First-principles data

We ran HSE06@PBE on a Sn_Ge center in RuGeS (#31) (1 out of 8) and found that its calculated widest DOS gap near the Fermi level E_F is 1.180 eV and its calculated electronic gap between occupied and empty levels is 1.180 eV.
When Cs2LiGaH4F2 (#12) is calculated with hybrid DFT (HSE06), the calculated widest DOS gap near the Fermi level E_F is 3.687 eV and the calculated electronic gap between occupied and empty levels is 3.687 eV.